According to HSE06, a complex of substitutional aluminum on the tin site and substitutional gallium on the tin site (Al$_\text{Sn}$–Ga$_\text{Sn}$) in rutile SnO$_2$ (charge -1, spin 1/2, about Cs symmetry, nucleus: Sn with 6 O at 2.04 to 2.11 Å, 3.6 Å from the atom with the most spin) (remark: the isotropic part lacks core polarization) has an isotropic ¹¹⁹Sn hyperfine coupling constant A$_{iso}$ of 13.7 MHz and an anisotropic ¹¹⁹Sn hyperfine coupling constant b (A∥ = a + 2b) of -0.50 MHz.